orthorhombic Mg1 O3 V1 (Cmcm); r2SCAN+rVV10 (remark: doubtful); theoretical largest gap near E_F 2.027 eV
tetragonal Al3 Mo1 Sc4 (I4/mmm); v2-sregTM; density of states within about 0.4 eV of the Fermi energy 0.653 states/eV per atom
chalcopyrite CuBSe2; evGW@r2SCAN; theoretical largest gap near E_F 2.031 eV; theoretical gap between the highest occupied and lowest unoccupied levels 2.031 eV
rhombohedral Al1 As1 In1 Sb1 (R3m), neutral Al monovacancy (VAl), 28-atom simulation cell, with respect to the elemental phases; r2SCAN; E_f 3.35 eV